Simulation summary

Mn3Si in Fm-3m was studied in optB88-vdW (remark: in its own antiferromagnetic order), where its magnetic moment per atom equals 0.00 μB/atom.
Within revTPSS, orthorhombic chromous orthosilicate in #70 is found to have a μ_spin(Cr) of 2.70 μ_B.
B1 sodium fluoride was studied in HSE06, where its ΔHf equals -2.81 eV per atom. Experimentally, it has a formation enthalpy of -575.4 kJ/mol (298 K).
wolframite-type manganese(II) molybdate was studied in PBE+D3 (remark: D3 may have made this false), where its μ_spin(Mn) equals 3.73 μ_B.